Computed values

When CuFeP2O7 (space group P1) is calculated with PBEsol+U (remark: signs depend on the cell's orientation), the piezoelectric coefficient d14 is 5.2 pC/N, the piezoelectric coefficient d16 is -11.4 pC/N, the piezoelectric coefficient d21 is 0.4 pC/N, the piezoelectric coefficient d22 is -0.4 pC/N, the piezoelectric coefficient d23 is -0.2 pC/N and the piezoelectric coefficient d25 is -3.3 pC/N. When Na2TiF6 (space group P321) is calculated with r²SCAN (remark: signs depend on the cell's orientation), the piezoelectric coefficient d11 is 1.8 pC/N and the piezoelectric coefficient d14 is 4.9 pC/N. We ran r²SCAN on Ag3P11 (space group Cm) (remark: signs depend on the cell's orientation) and found that its piezoelectric coefficient d11 is 0.1 pC/N, its piezoelectric coefficient d12 is 0.2 pC/N, its piezoelectric coefficient d13 is -0.1 pC/N, its piezoelectric coefficient d15 is -3.5 pC/N, its piezoelectric coefficient d24 is 2.1 pC/N and its piezoelectric coefficient d26 is 0.4 pC/N. We ran r²SCAN on half-Heusler TiPtSn (space group F-43m) (remark: signs depend on the cell's orientation) and found that its piezoelectric coefficient d14 is -7.2 pC/N. When MnCr2TiO6 (space group R3) is calculated with r2SCAN+U and HSE06 (remark: signs depend on the cell's orientation), the piezoelectric coefficient d11 is -1.5 pC/N, the piezoelectric coefficient d14 is 1.7 pC/N, the piezoelectric coefficient d15 is -6.9 pC/N, the piezoelectric coefficient d22 is -1.8 pC/N, the piezoelectric coefficient d31 is -1.4 pC/N and the piezoelectric coefficient d33 is 2.1 pC/N. When GaAl4Sb5 (space group Imm2) is calculated with r2SCAN+rVV10 and r2SCAN (remark: signs depend on the cell's orientation), the piezoelectric coefficient d15 is -2.7 pC/N, the piezoelectric coefficient d24 is 2.6 pC/N, the piezoelectric coefficient d31 is -1.3 pC/N, the piezoelectric coefficient d32 is 1.3 pC/N and the piezoelectric coefficient d33 is 0.0 pC/N. We ran r²SCAN on BaSrMgWO6 (space group F-43m) (remark: signs depend on the cell's orientation) and found that its piezoelectric coefficient d14 is -4.5 pC/N. When NbV3O8 (space group Cm) is calculated with r2SCAN+U and HSE06 (remark: signs depend on the cell's orientation), the piezoelectric coefficient d11 is 4.9 pC/N, the piezoelectric coefficient d12 is -0.8 pC/N, the piezoelectric coefficient d13 is -2.2 pC/N, the piezoelectric coefficient d15 is 0.0 pC/N, the piezoelectric coefficient d24 is 1.2 pC/N and the piezoelectric coefficient d26 is -2.5 pC/N. We ran r2SCAN+rVV10 and r2SCAN on Sr2GeSe2S2 (space group Ama2) (remark: signs depend on the cell's orientation) and found that its piezoelectric coefficient d15 is -21.5 pC/N, its piezoelectric coefficient d24 is -1.8 pC/N, its piezoelectric coefficient d31 is -8.4 pC/N, its piezoelectric coefficient d32 is -1.9 pC/N and its piezoelectric coefficient d33 is 6.9 pC/N. We ran r²SCAN on K3Na2LiTeO6 (space group Cc) (remark: signs depend on the cell's orientation) and found that its piezoelectric coefficient d11 is -2.8 pC/N, its piezoelectric coefficient d12 is -0.3 pC/N, its piezoelectric coefficient d13 is 1.1 pC/N, its piezoelectric coefficient d15 is 1.2 pC/N, its piezoelectric coefficient d24 is -4.5 pC/N and its piezoelectric coefficient d26 is -7.0 pC/N. When GaSb3(PO4)6 (space group R3) is calculated with r²SCAN (remark: signs depend on the cell's orientation), the piezoelectric coefficient d11 is 0.1 pC/N, the piezoelectric coefficient d14 is 0.0 pC/N, the piezoelectric coefficient d15 is -0.6 pC/N, the piezoelectric coefficient d22 is -0.1 pC/N, the piezoelectric coefficient d31 is -0.2 pC/N and the piezoelectric coefficient d33 is -0.4 pC/N. When K3MoO(SH)S3 (space group Pmn21) is calculated with r2SCAN+rVV10 and r2SCAN (remark: signs depend on the cell's orientation), the piezoelectric coefficient d15 is 6.0 pC/N, the piezoelectric coefficient d24 is 0.0 pC/N, the piezoelectric coefficient d31 is 2.7 pC/N, the piezoelectric coefficient d32 is 1.4 pC/N and the piezoelectric coefficient d33 is -1.1 pC/N. We ran r2SCAN+rVV10 and r2SCAN on Mg3ZnSe4 (space group P-43m) (remark: signs depend on the cell's orientation) and found that its piezoelectric coefficient d14 is 7.4 pC/N. When Na4SnO3 (space group Cc) is calculated with r²SCAN (remark: signs depend on the cell's orientation), the piezoelectric coefficient d31 is 0.8 pC/N, the piezoelectric coefficient d32 is -2.0 pC/N, the piezoelectric coefficient d33 is 2.8 pC/N and the piezoelectric coefficient d35 is -10.8 pC/N. We ran r2SCAN+rVV10 and r2SCAN on YAgTe2 (space group P-421m) (remark: signs depend on the cell's orientation) and found that its piezoelectric coefficient d14 is -3.2 pC/N and its piezoelectric coefficient d36 is -14.3 pC/N. We ran r²SCAN on Ga8O5(BO4)(BO3)3 (space group Cm) (remark: signs depend on the cell's orientation) and found that its piezoelectric coefficient d11 is 0.4 pC/N, its piezoelectric coefficient d12 is -0.7 pC/N, its piezoelectric coefficient d13 is 1.4 pC/N, its piezoelectric coefficient d15 is -1.8 pC/N, its piezoelectric coefficient d24 is 1.0 pC/N and its piezoelectric coefficient d26 is -0.1 pC/N. When Ti2V2O7 (space group P1) is calculated with r2SCAN+U and HSE06 (remark: signs depend on the cell's orientation), the piezoelectric coefficient d31 is 0.0 pC/N, the piezoelectric coefficient d32 is 2.2 pC/N, the piezoelectric coefficient d33 is 2.1 pC/N, the piezoelectric coefficient d34 is 4.1 pC/N, the piezoelectric coefficient d35 is -3.8 pC/N and the piezoelectric coefficient d36 is -5.1 pC/N. When MgMnTi(PO4)3 (space group Cc) is calculated with PBEsol+U (remark: signs depend on the cell's orientation), the piezoelectric coefficient d31 is 1.0 pC/N, the piezoelectric coefficient d32 is -1.0 pC/N, the piezoelectric coefficient d33 is 1.0 pC/N and the piezoelectric coefficient d35 is -0.9 pC/N. We ran r²SCAN on MgAs4 (space group P41212) (remark: signs depend on the cell's orientation) and found that its piezoelectric coefficient d14 is -3.1 pC/N. We ran r²SCAN on ScAl3N4 (space group Cm) (remark: signs depend on the cell's orientation) and found that its piezoelectric coefficient d31 is -4.6 pC/N, its piezoelectric coefficient d32 is 2.1 pC/N, its piezoelectric coefficient d33 is 1.1 pC/N and its piezoelectric coefficient d35 is -5.7 pC/N. We ran r²SCAN on Ca2AlTiSi2O9F (space group P1) (remark: signs depend on the cell's orientation) and found that its piezoelectric coefficient d31 is 0.1 pC/N, its piezoelectric coefficient d32 is 0.3 pC/N, its piezoelectric coefficient d33 is -1.3 pC/N, its piezoelectric coefficient d34 is -0.3 pC/N, its piezoelectric coefficient d35 is 1.4 pC/N and its piezoelectric coefficient d36 is -0.9 pC/N. When ZrGeTe4 (space group Cmc21) is calculated with r2SCAN+rVV10 and r2SCAN (remark: signs depend on the cell's orientation), the piezoelectric coefficient d15 is 4.8 pC/N, the piezoelectric coefficient d24 is 12.8 pC/N, the piezoelectric coefficient d31 is -2.5 pC/N, the piezoelectric coefficient d32 is 7.2 pC/N and the piezoelectric coefficient d33 is 2.2 pC/N. When La2AgAlS5 (space group Cmc21) is calculated with r²SCAN (remark: signs depend on the cell's orientation), the piezoelectric coefficient d15 is -1.2 pC/N, the piezoelectric coefficient d24 is 15.6 pC/N, the piezoelectric coefficient d31 is -2.8 pC/N, the piezoelectric coefficient d32 is 11.6 pC/N and the piezoelectric coefficient d33 is -6.2 pC/N. When Ag2MgSiSe3S (space group Cm) is calculated with r²SCAN (remark: signs depend on the cell's orientation), the piezoelectric coefficient d31 is -6.8 pC/N, the piezoelectric coefficient d32 is 6.8 pC/N, the piezoelectric coefficient d33 is 0.5 pC/N and the piezoelectric coefficient d35 is 0.3 pC/N.